First-principles data

Crystal  System  Theory  Remark  Result
adsorbed F atom on the Al-terminated Al3Ti(110) surface precovered with 10.7 C atoms/nm²  slab cell with a surface area of 1.4 nm²  rev-vdW-DF2  the surface itself rearranges; the layer rearranges into a lower form than its reference; the layer has a lower arrangement that the search missed; may include a further rebuilding of the surface  d_min(F–Al), adsorbate F to surface Al 1.87 Å
atomic F adsorbed on Al-terminated Al3Ta(110) precovered with 17.2 F per nm²  1.4 nm² cell  rev-vdW-DF2  the surface itself rearranges; the layer rearranges into a lower form than its reference; the layer has a lower arrangement that the search missed; may include a further rebuilding of the surface; the layer is metastable  d_min(F–Al), adsorbate F to surface Al 1.83 Å
F2 adsorbed on bare Al(111)  coverage 0.91 per nm², reacted: split into 2 × F (on Al), 1 F-F bond opened  vdW-DF2  -  d_min(F_ads-Al_surf) 1.70 Å